crystal	symmetry	method	theoretical Eg^dir [eV]
orthorhombic In3BN4	Cmc21	PBE+D3(BJ)	0.308